Relaxed structures from a DFT study of the aqueous cleavage of the In-N bond of In(OH)2(H2O)-NHIn(OH)2(H2O) (a cluster model of InN) by H2O2 (keeping its O-O bond); 3 further explicit waters

They can include metastable forms and fragments. Learned potentials proposed many of the starting structures.

An intermediate (17 H, 2 In, 1 N and 11 O atoms, singlet), relaxed in B3LYP-D4 in a continuum of water:
31
pbc="F F F"
O 4.08 1.389 -0.426
In 2.229 0.497 -0.376
O 1.578 1.197 -2.478
O 2.574 -0.259 1.769
N 0.396 1.304 0.387
In -1.094 -0.235 1.018
O -0.412 -1.906 -0.388
O 0.251 -1.11 2.419
O -2.626 -1.938 1.674
O -3.406 1.165 -0.317
O -2.447 0.117 -0.677
O 2.025 -1.472 -1.077
O -1.058 1.126 -2.653
O -2.428 0.998 2.143
H 4.207 1.812 -1.289
H 0.579 1.128 -2.588
H 3.222 -0.978 1.831
H -3.521 -1.758 1.341
H 0.605 1.887 1.204
H 0.561 -1.79 -0.694
H 0.004 -0.861 3.322
H -2.386 -2.798 1.291
H 1.964 0.657 -3.186
H -0.032 1.929 -0.3
H 1.673 -0.642 2.101
H 2.598 -2.069 -0.572
H -0.946 -1.936 -1.197
H -1.417 0.728 -3.46
H -3.211 1.281 0.658
H -1.969 1.808 2.413
H -1.593 0.727 -1.891

The products' complex (17 H, 2 In, 1 N and 11 O atoms, singlet), relaxed in B3LYP-D4 in a continuum of water:
31
pbc="F F F"
O -2.577 -2.994 1.977
In -1.123 -1.967 0.919
O -0.787 0.748 -1.906
O -2.237 0.009 1.209
N 0.081 -3.901 0.65
In 0.941 1.733 -0.857
O 1.934 1.847 -2.687
O 2.224 2.627 0.594
O 1.799 -0.312 -0.362
O 0.216 1.783 2.053
O -0.507 1.816 0.782
O 0.582 -1.073 1.752
O -0.089 3.771 -1.41
O -1.346 -1.618 -1.145
H -3.241 -2.368 2.301
H -0.992 -0.223 -1.61
H -1.571 0.767 0.996
H 0.927 -3.749 0.093
H 0.38 -4.279 1.553
H -0.46 -4.634 0.183
H 3.059 2.139 0.647
H 1.588 -0.958 -1.055
H -0.661 0.721 -2.868
H 1.108 2.137 1.758
H 0.514 4.39 -1.855
H 0.389 -0.167 2.066
H 1.354 -0.67 0.5
H -2.977 0.109 0.589
H -0.867 -2.274 -1.672
H 2.756 2.345 -2.567
H -0.418 4.246 -0.629

The reactants' complex (17 H, 2 In, 1 N and 11 O atoms, singlet), relaxed in B3LYP-D4 in a continuum of water:
31
pbc="F F F"
O 0.698 -0.9 3.54
In -0.111 -0.371 1.69
O 0.234 -2.544 0.927
O 1.987 0.003 0.835
N -1.336 -0.285 -0.124
In -0.238 -0.299 -1.995
O 0.638 -2.227 -1.588
O 1.536 0.785 -1.579
O -0.894 -0.574 -3.938
O 1.204 3.159 -0.481
O -0.207 3.124 -0.176
O -0.391 1.734 1.948
O -2.114 -1.045 2.77
O -1.258 1.832 -2.272
H 1.616 -0.593 3.577
H 0.231 -2.915 -2.134
H 1.92 0.291 -0.139
H -1.939 0.54 -0.07
H -1.967 -1.091 -0.117
H 0.427 -2.502 -0.085
H 2.51 -0.814 0.835
H -0.612 -1.451 -4.241
H 1.007 -2.957 1.341
H 1.355 2.282 -0.954
H -1.934 -1.447 3.636
H 0.182 2.081 2.647
H -0.959 2.283 -3.077
H 2.226 0.665 -2.248
H -0.925 2.386 -1.511
H -0.26 2.564 0.698
H -2.626 -1.712 2.282
